HSE run on CdGaSbTe (R3m), (11-20) slab, slab thickness = 6.6 Å finished: ⟨dNN⟩ = 2.683 Å, film thickness t from the outermost nuclear positions = 4.926 Å, min. internuclear distance = 2.619 Å